First-principles data

* CrLi2O3 in P-1: r2SCAN+U magnetic moment 0.00 Bohr magnetons per atom
* bismuth selenide (Bi2Se3) in C2/m: HSE06+D3 magnetic moment 0.00 Bohr magnetons per atom
* N2PbSi in Pna2_1: r²SCAN magnetic moment 0.00 Bohr magnetons per atom
* K3Mn2Cl7 in I4/mmm: r2SCAN+U magnetic moment 0.00 Bohr magnetons per atom
* CeCuIr in Pnma: r²SCAN magnetic moment 0.00 Bohr magnetons per atom
* NaGaS2 in I-42d: vdW-DF3-opt2 magnetic moment 0.00 Bohr magnetons per atom
* AsLiNiO4 in Cmcm: r2SCAN+U magnetic moment 0.00 Bohr magnetons per atom
* CsNiO2 in Cmce: r²SCAN magnetic moment 0.00 Bohr magnetons per atom